Al2InGaN2As2 [Cmm2]
functional: PBE+D3(BJ)
remark: doubtful: it includes the strain energy of another functional's geometry
energy of mixing from In3GaN2As2 and Al3GaN2As2 in the Cmm2 structure: 2.877 meV/atom

AlIn2GaN2As2 [P2]
functional: DFT (PBE)
energy of mixing from In3GaN2As2 and Al3GaN2As2 in the Cmm2 structure: 3.559 meV/atom